Q: What does DFT-r2SCAN give for Al2Pd2Ce (P4/nmm, no. 129)?
A: The width of hyperbolic range is 0.00 eV.

Task: estimate the DFT-r2SCAN result for ZnPtMg2 (Cmcm, no. 63).
Answer: width of hyperbolic range 0.00 eV

Q: What does DFT-r2SCAN give for CuAu4 (I4/mmm)?
A: The width of hyperbolic range is 0.00 eV.

Task: estimate the DFT-r2SCAN result for Ni3B (Cmcm).
Answer: width of hyperbolic range 0.00 eV

Task: estimate the DFT-r2SCAN result for Al6Pd4La (P-6m2, no. 187).
Answer: width of hyperbolic range 0.00 eV

Task: estimate the DFT-r2SCAN result for ScRu3Al2 (Cmmm).
Answer: width of hyperbolic range 0.00 eV

Task: estimate the DFT-r2SCAN result for Mo3P (I-42m, no. 121).
Answer: width of hyperbolic range 0.00 eV

Task: estimate the DFT-r2SCAN result for Al3Pt4La2Si (P-4m2, no. 115).
Answer: width of hyperbolic range 0.00 eV

Task: estimate the r2SCAN+rVV10 result for Sb3Te (Cmcm, no. 63).
Answer: width of hyperbolic range 0.00 eV

Q: What does DFT-r2SCAN give for Rh2LaP2 (P4/nmm, no. 129)?
A: The width of hyperbolic range is 0.00 eV.

Task: estimate the r2SCAN+rVV10 result for Cu2Te3 (C2/m, no. 12).
Answer: width of hyperbolic range 0.02 eV

Task: estimate the DFT-r2SCAN result for MgPtAu2 (P4/mmm).
Answer: width of hyperbolic range 0.00 eV

Task: estimate the DFT-r2SCAN result for HgTh2 (I4/mcm, no. 140).
Answer: width of hyperbolic range 0.00 eV

Q: What does DFT-r2SCAN give for CeMgPd (P-62m)?
A: The width of hyperbolic range is 0.00 eV and the mean interband ε2 from 800 to 2500 nm is 39.

Task: estimate the DFT-r2SCAN result for NbTa3C4 (Cmmm, no. 65).
Answer: width of hyperbolic range 0.00 eV

Q: What does DFT-r2SCAN give for Pt2B (P63/mmc)?
A: The width of hyperbolic range is 0.00 eV.

Q: What does DFT-r2SCAN give for CuZr4Mg (P4/mmm, no. 123)?
A: The width of hyperbolic range is 0.00 eV.

Task: estimate the DFT-r2SCAN result for Ni2TmGe2 (I4/mmm, no. 139).
Answer: width of hyperbolic range 0.00 eV

Q: What does DFT-r2SCAN give for YRh2P (Cmcm)?
A: The width of hyperbolic range is 0.00 eV.

Q: What does DFT-r2SCAN give for SnAg4 (I4/m, no. 87)?
A: The width of hyperbolic range is 0.00 eV.

Q: What does DFT-r2SCAN give for RuUSb2 (P4/nmm, no. 129)?
A: The width of hyperbolic range is 0.00 eV.

Q: What does DFT-r2SCAN give for Rh3Sn (I4/mmm)?
A: The width of hyperbolic range is 0.00 eV.

Q: What does DFT-r2SCAN give for CoMn2B2 (Cmmm, no. 65)?
A: The width of hyperbolic range is 0.00 eV.

Q: What does DFT-r2SCAN give for Mo2N (Pbcn, no. 60)?
A: The width of hyperbolic range is 0.00 eV.